Computed values

Formula  Symmetry  Case  Functional  Remark  Result
CoPtAl2  Pmc21  -  HISS  -  N(E) within ~0.2 eV of E_F 0.287 states/eV per atom
trigonal Cl6 Cs1 Li1 Sn1  No. 149  -  GGA-PBEsol  -  volume per atom 31.4 Å³/atom
MgCuZn2  P4/mmm  -  PET-OMAD-S (machine-learned potential)  -  lowest optical phonon frequency at Γ (imaginary shown as negative) 130.1 1/cm
tetragonal C1 Ga1 Sc2 Zr1  No. 123  -  r²SCAN  -  N(E) within ~0.4 eV of E_F 0.378 states/eV per atom
cubic F6 Hf1 Mg1  No. 225  -  GGA-PBEsol  -  lowest optical phonon frequency at Γ (imaginary shown as negative) 24.84 1/cm; average high-frequency dielectric constant 2.007; static refractive index n(0) averaged over directions 1.417; linear birefringence (e-ray index minus o-ray index) 0.000
cubic ordered NiSn1.25Ge0.75  No. 215  +2.4% [001] uniaxial strain, lateral dimensions fixed  GGA-PBEsol  -  lowest optical phonon frequency at Γ (imaginary shown as negative) 52.83 1/cm
Ca3AlGa2Si2NbO14  C2  +1% uniaxial strain along [100]  r²SCAN  -  calculated energy gap 4.30 eV
Ti2ZnSn  P4/mmm  -  r²SCAN  -  lowest optical phonon frequency at Γ (imaginary shown as negative) 149.3 1/cm
tetragonal Cl1 O3 Sc1 Sr2  No. 129  -  r²SCAN  -  lowest optical phonon frequency at Γ (imaginary shown as negative) 54.81 1/cm; average high-frequency dielectric constant 3.568; static refractive index n(0) averaged over directions 1.889; linear birefringence (e-ray index minus o-ray index) -0.010
orthorhombic Hg3 Pb3 Se1 Te5  No. 25  -  GGA-PBEsol  -  formation energy -0.11 eV/atom
monoclinic AgP2 (silver diphosphide)  No. 14  -  GW (G0W0@PBEsol)  -  calculated minimum direct energy gap 1.087 eV
tetragonal Ni5 Sb1 Ti1  No. 123  -  HSE  without LO-TO splitting  top zone-centre optical mode 291 1/cm
tetragonal Ag1 Ga2 Na1 Te4  No. 82  -  PET-OMat-S (machine-learned potential)  -  volume per atom 33.5 Å³/atom
monoclinic Co3 Cu1 Pt2  No. 10  -  GGA-PBEsol  -  theoretical density 14.14 g/cm3; mean distance to the closest neighbouring atom 2.514 Å; a-axis length 4.476 Å; length of lattice vector b 2.621 Å; unit cell dimension c 6.310 Å; angle between the a and c axes of the conventional cell 90.30 degrees
cubic Nb1 Pt2  No. 227  -  MACE-MPA-0 (machine-learned potential)  -  lowest optical phonon frequency at Γ (imaginary shown as negative) -59.34 1/cm
HfTi3CN  Amm2  -  GGA-PBEsol  -  volume per atom 13.2 Å³/atom